First-principles data

AlN(10-10), with one NH2 on each top Al and one H on each top N, Si atom (in C4H13N2Si; bonded to H and 2 N, and to N of the surface) of the adsorbed product of the step N-H* + SiH(NMe2)3 → N-SiH(NMe2)2* + HNMe2, coverage 1.08 per nm² by r2SCAN ΔSCF on r2SCAN+rVV10 geometries (remark: its lab check passed, but had no case like this; the product may have lower forms) → core-level Si 2p3/2 binding energy (from the vacuum level of the adsorbate-free surface, calibrated to one measured line) 105.05 eV
fluorine-passivated Si(100)-2×1 surface with a single F on every dimer atom, Si atom (in H8NSi3; bonded to 3 H and N; one of 2 alike) of reacted trisilylamine (split into FH8NSi3 (with F from the slab, with no bond to the surface) and H (on Si)), adsorbate coverage of 0.85 per nm² by PBEsol ΔSCF on r2SCAN+rVV10 geometries (remark: its lab check passed, but had no case like this; other products may be lower) → core-level Si 2p3/2 binding energy (from the vacuum level of the adsorbate-free surface, calibrated to one measured line) 106.75 eV, core-level Si 2p3/2 binding-energy shift (relative to the substrate's own line) 1.11 eV
pristine (001) facet of C54-type TiSi₂, surface Si atom (bonded to Si and 4 Ti, and to Hf of the adsorbate; level with the adsorbate-free surface's top heavy atom; one of 2 alike) beside reacted HfCp(NMe2)3 (split into C6H18HfN3 (on Si and Ti) and C5H5 (on Ti)), adsorbate coverage of 0.64 per nm² by r2SCAN ΔSCF on r2SCAN+rVV10 geometries (remark: its lab check passed, but had no case like this; the thin slab distorts; the surface is metastable, as it has a lower form; other products may be lower) → core-level Si 2p3/2 binding energy (from the Fermi level, calibrated to one measured line) 98.72 eV, core-level Si 2p3/2 binding-energy shift (relative to the substrate's own line) -0.26 eV, initial-state part of the Si 2p3/2 shift (relative to the substrate's own line) -0.18 eV, final-state (screening) part of the Si 2p3/2 shift (relative to the substrate's own line) -0.08 eV
bare (101̄0) face of beta-Si₃N₄, surface Si atom (bonded to 3 N, and to O of the adsorbate; 0.2 Å above the adsorbate-free surface's top heavy atom) beside intact adsorbed H2O, adsorbate coverage of 0.76 per nm² by PBEsol ΔSCF on r2SCAN+rVV10 geometries (remark: its lab check passed, but had no case like this) → core-level Si 2p3/2 binding energy (from the vacuum level of the adsorbate-free surface, calibrated to one measured line) 108.42 eV, core-level Si 2p3/2 binding-energy shift (relative to the substrate's own line) 1.15 eV
clean NiSi(010) (Pnma setting, b the shortest axis), surface Si atom (bonded to 4 Ni and Si, and to C of the adsorbate; level with the adsorbate-free surface's top heavy atom) beside intact adsorbed CoCp2, adsorbate coverage of 0.89 per nm² by PBEsol ΔSCF on r2SCAN+rVV10 geometries (remark: its lab check passed, but had no case like this; the thin slab distorts; the surface is metastable, as it has a lower form; partly dissociated, with a bond stretched by over 18%; a bond of the surface opens) → core-level Si 2p3/2 binding energy (from the Fermi level, calibrated to one measured line) 99.63 eV, core-level Si 2p3/2 binding-energy shift (relative to the substrate's own line) -0.13 eV